Calculated properties

1. In$_{6}$AuSr$_{2}$ (space group P$\bar{3}$, #147), neutral In monovacancy (VIn), 27-atom cell, from the pure elements: rMS-RPBEl (remark: doubtful: it includes the strain energy of another functional's geometry) defect formation energy 0.8 eV
2. ordered Sn$_{0.3125}$Ge$_{0.375}$Si$_{0.3125}$ (space group P3m1, #156), neutral Ge monovacancy (VGe) (site 1 of 6), 64-atom cell, from the pure elements: BEEF-vdW (remark: doubtful: it includes the strain energy of another functional's geometry) defect formation energy 2.9 eV
3. Sc6ZnAl5 (space group Cmmm), neutral Sc vacancy (14-fold site), 36-atom cell, from the pure elements: PBEsol defect formation energy 1.8 eV
4. MnRb$_{2}$F$_{5}$ (space group P4/mmm, #123), neutral interstitial H (H$_\text{i}$), 32-atom cell, from the pure elements: r²SCAN defect formation energy 0.6 eV